| formula | space group | case | theory | result |
|---|---|---|---|---|
| GeSi2O6 | C2 | N substituting for O (site 1 of 3), 4.17% N | HSE06@PBE | computed gap between filled and empty levels 3.081 eV; net spin moment of the cell 1 μB; largest spin moment on one atom 0.297 μB |
| Cu4SnN4 | P-43m | C on the N site, 1 in every 16 substituted | PET-MAD-S 1.6 (machine-learned potential) | substitution energy 1.06 eV |